Calculated properties

The neutral point defect v_O in orthorhombic ordered Ba0.5Sr0.5PbO3 (Pmn21) (in the oxygen-rich limit) was studied in r²SCAN, where its defect formation energy equals 1.08 eV.

orthorhombic Cl1 I1 Sn1 (Pca21) was studied in r2SCAN+rVV10, where its formation enthalpy equals -0.86 eV atom⁻¹.

Within the study of a defect in DD-RSH-CAM (with r2SCAN+rVV10's lattice and size correction), As vacancy in K2MgZnAs2 (Ibam) is found to have a DD-RSH-CAM donor transition level below the conduction band minimum of 0.27 eV and a depth of the deepest As vacancy level from the nearest band edge (DD-RSH-CAM) of 0.45 eV.

rhombohedral Al3 Cu1 Sc2 (R-3m) was studied in r²SCAN, where its shear elastic modulus equals 71 GPa and its E equals 172 GPa.